Simulation summary

GFN1-xTB (tight binding) predicts that HfZr3Se8 (space group P-3m1) (+0.8% biaxial strain in the (0001) plane) (remark: doubtful: it relaxed to a cell whose proportions differ from the given one's by over 8%) has an energy relative to the unstrained cell of 0.969 meV/atom and a mean in-plane stress, positive in tension of 0.775 GPa.
MACE-MPA-0 (machine-learned potential) gives Al2AsSb (space group R3m) (-4.5% strain along [0001], no Poisson relaxation) an energy relative to the unstrained cell of 20.58 meV/atom and a uniaxial stress, positive in tension of -5.777 GPa.